DFT results

Si(100)-(2×1), with one H on each dimer atom, reaction Mo(C6H6)2 → Mo(C6H6)* + C6H6, 1.18 nm² cell; r2SCAN+rVV10 (remark: not checked against measurements; other bonds change too); energy of desorption of the volatile product 0.38 eV
gaseous TaO2I⁺, doublet, cation of: iododioxotantalum; ωB97X-D3(BJ); shortest Ta–O bond length (central atom to ligand) 1.696 Å; center-to-ligand d_max(Ta–O) 1.721 Å; r(Ta-I) 2.704 Å; smallest I–Ta–O valence angle 83 deg; largest ∠I–Ta–O 104 deg; O–Ta–O valence angle 105 deg
am-InGaZnO4, In atom (bonded to 5 O; to 6 O without the defect; 2.83 Å from the defect) at interstitial H (charge +1; as a hydroxyl; nearest metals Ga at 2.3 Å, Zn at 2.4 Å, Zn at 2.6 Å, In at 2.8 Å and In at 2.8 Å); LAK on r2SCAN geometries (remark: such values missed their lab check, which had only other elements; a learned potential made the glass; includes a lasting rearrangement of the glass); quadrupole coupling constant C_Q of ¹¹⁵In 240 MHz
reaction Ru(Me-amd)2(CO)2* → Ru(CH3NC(CH3)NCH2)(Me-amd)(CO)2* + H* on Ru(0001) precovered with 10.1 H per nm², 1.59 nm² cell, Me-amd: N,N'-dimethylacetamidinate; optB88-vdW//rev-vdW-DF2 (remark: the same calculation in rev-vdW-DF2 missed its lab check on clean surfaces' barriers; the search may have missed a lower arrangement of the layer; any barrier to entering the layer is left out); ETS relative to the gas-phase reactant -1.99 eV
alpha-Al2O3 [R-3c, #167], (H_i + Ge_Al) complex, charge +1, spin 1/2, about C1 symmetry; PBEsol on HSE06 geometries (remark: this charge is never the stable one); net unpaired spin on all aluminum atoms combined 0.03 electrons; net unpaired spin on all germanium atoms combined 0.39 electrons; net unpaired spin on all hydrogen atoms combined 0.01 electrons; net unpaired spin on all oxygen atoms combined 0.57 electrons
amorphous Si3N4 film surface with NH2 and NH site densities of 4.3 and 4.3 nm⁻², respectively, reaction [C4H10O3Si]H* + MoO2Cl2 → [C4H10O3Si]MoO2Cl* + HCl at a full inhibitor layer of butyltrihydroxysilane (bound by Si(nBu)(OH)3 + NH2* → SiC4H11O3* + NH3; 3.4 per nm²), less one molecule per cell,, 1.16 nm² cell; rev-vdW-DF2//r2SCAN+rVV10 (remark: not checked against measurements; its edge-sharing tetrahedra may be unusually reactive; one patch of a glass that a learned potential made; the reference layer relaxed to a lower form; the slab has a lower form); ETS relative to the separated reactants -0.07 eV; activation barrier relative to the adsorbed state 1.02 eV; E(adsorbed products) − E(separated reactants) -0.24 eV; reaction energy from the separated reactants to the separated products -0.25 eV
amorphous oxide with a metal composition of In:Ga:Zn = 3:1:2, O atom (neighbours Ga at 1.95 Å (which has 5 O), In at 2.05 Å (5 O), In at 2.15 Å (6 O), In at 2.35 Å (4 O); 2.9 Å from the defect) at an O vacancy (charge 0; the missing O was bonded to 3 In and 1 Zn; nearest metals Zn at 1.6 Å, In at 1.9 Å, In at 2.5 Å, In at 2.9 Å and In at 3.1 Å); HSE06 ΔSCF on r2SCAN geometries (remark: not checked against measurements; a learned potential made the glass; it may ionize in a larger cell); ΔEB(O 1s) with respect to the pristine-film O average -0.04 eV
a-HfO2-coated a-Al2O3, O atom (bonded to 3 Hf at 2.03 to 2.12 Å; 2.8 Å from the defect's centre; 5.8 Å into the amorphous HfO2 from the interface) at interstitial H (charge -1; 4.2 Å into the amorphous HfO2 from the interface) in a stack; PBEsol ΔSCF on HSE06 geometries (remark: atoms' shifts narrowly missed their lab check; one small model of the interface; includes a wider rearrangement of the stack); O 1s BE shift (reference: mean peak position inside the amorphous HfO2, defect absent) -0.26 eV; initial-state O 1s CLS vs. the mean line of the defect-free a-HfO2 interior -0.31 eV; ΔBE(O 1s), final-state component, w.r.t. avg. BE inside defect-free a-HfO2 0.05 eV
clean Si(001)-2×1, strained by −3.0% in its plane, with its top layer of Sb, reaction 2 Sb (top layer) → Sb2(g) + a dimer vacancy (desorption of a group V dimer) at the two atoms of one dimer (bare Sb and bare Sb), 2.22 nm² cell; HSE06-D3(BJ)//r2SCAN+rVV10 (remark: not checked against measurements; for the first to leave a perfect terrace); forward reaction barrier, Ea,fwd 3.44 eV; reverse activation energy from the adsorbed products 0.13 eV; energetic span of the reaction path, desorption included (largest rise from any state to a later one) 4.65 eV
gas-phase reaction ZnCl(NH2) → Zn(NH2) + Cl; a collision-limit estimate on ωB97M(2)//PBE0-D3(BJ) (remark: not checked against measurements); log10 of an upper bound on the high-pressure rate constant in s⁻¹ at 200 °C -32.8; log10 of an upper bound on the high-pressure rate constant in s⁻¹ at 300 °C -24.2; log10 of an upper bound on the high-pressure rate constant in s⁻¹ at 400 °C -18.2
ferroelectric orthorhombic HfO2, (H_i + C_O) complex, charge -1, at a 4-fold site of O, C1 symmetry, local vibrational mode: the highest of 3, mainly a stretch of C-H; HSE06 at r2SCAN's lattice; harmonic frequency 2999 cm-1
monoclinic ordered Sc0.125Al0.875N [Cm, #8], S_N center, an ordered alloy, on the 2a site with 4 Al neighbours at a mean 1.94 Å, with the pure elements as reservoirs; DFT-HSE06 (remark: a lower state may be missing; not checked against measurements); formation energy with the Fermi level at midgap 0.89 eV; favored charge state for the Fermi level at the gap center 1 e; E_form at the VBM (q = +1) -1.80 eV